CH on the (111) surface of rhodium precovered with 4.0 CHC species per nm², simulation cell of 1.01 nm² in the surface plane
functional: rev-vdW-DF2
remark: this method missed its lab check on clean surfaces; the surface itself rearranges
formation energy (reference species: CH4(g), H2(g)): 0.61 eV
shift in adsorption energy vs. the clean surface (positive if weaker): 0.01 eV

bare NiSi(010), in the setting Pnma, whose b is the shortest axis versus amorphous SiO2 with 4.1 OH per nm², initial uptake of HfCl4 after the inhibitor aniline (100 Pa; a full layer wherever it stays), precursor at 10 Pa
functional: transition-state theory on r2SCAN+rVV10 (no better than guessing on published processes)
remark: this method missed its lab check on sticking probabilities; first steps on ideal surfaces, not a film's selectivity; one patch of a glass that a learned potential made; the limits are for a further step that takes 1 s or no time; the slab has a lower form; this approach missed its lab check on selectivity; uptake on NiSi(010) is rough
lower limit of log10(uptake rate on NiSi(010) / uptake rate on SiO2) at 150 °C: -16.3
upper limit of log10 of the uptake rate on NiSi(010) over that on SiO2 at 150 °C: 0.0

α-cristobalite SiO2(101) with a single-silanol density of 4.9 nm⁻², band of the O-H stretch of OH bonded to Si (2 modes per cell) at the reacting site before the step O-H* + SiMe2(NMe2)2 → O-SiMe2(NMe2)* + HNMe2, lateral cell size 1.6 nm²
functional: rev-vdW-DF2
remark: such values missed their lab check in r2SCAN+rVV10
intensity-weighted centroid of the harmonic frequencies: 3622 cm^-1

amorphous InGaO_x (In/Ga = 1/2), O atom (bonded to 1 In and 2 Ga at 1.83 to 2.09 Å), quenched, defect-free, sample ID 1
functional: HSE06 on r2SCAN geometries
remark: such values missed their lab check; a learned potential made the glass
¹⁷O C_Q: 5.70 MHz